Simulation summary

Calculations on Sc2Te3 (space group Fddd) with DFT-r2SCAN yield a modulus of elasticity in shear of 26 GPa and a modulus of elasticity in tension of 64 GPa.
With DFT-r2SCAN, we obtain for ZnNi<sub>2</sub>Si<sub>3</sub> (space group R3m, rhombohedral) a modulus of elasticity in shear of 48 GPa and a modulus of elasticity in tension of 131 GPa.
Calculations on WS (space group P6<sub>3</sub>/m, hexagonal) with r²SCAN+D4 yield a heat of formation of -0.4 eV per atom.
Calculations on Ni<sub>5</sub>Co<sub>2</sub> (space group C2/c, monoclinic) with DFT-r2SCAN yield a bulk elastic modulus of 221 GPa.
With DFT-r2SCAN, we obtain for Al<sub>2</sub>Ru (space group I4/mmm, tetragonal) a calculated density of 6.26 g/cc, an E<sub>compound</sub> − E<sub>competing</sub> phases of 20 meV per atom and a cohesion energy of 5.24 eV per atom. Measurements on Al2Ru (Fddd) find a density of 6.206 g/cm³ (X-ray).
Calculations on a Tc<sub>2</sub>Ti<sub>15</sub>Ca<sub>15</sub>O<sub>48</sub>(20-1) slab (space group P1, triclinic) with DFT-r2SCAN yield a surface energy per unit area of 1.2 J m-2.
With DFT-HSE06, we obtain for Sr2ThAs2Se (space group P-3m1) a calculated minimum direct band gap of 1.62 eV and a bandgap calculated with spin–orbit coupling (SOC) of 1.07 eV.
Calculations on V2Ru2OsTe (space group I-4m2) with DFT-r2SCAN yield an average volume per atom of 18 A^3/atom.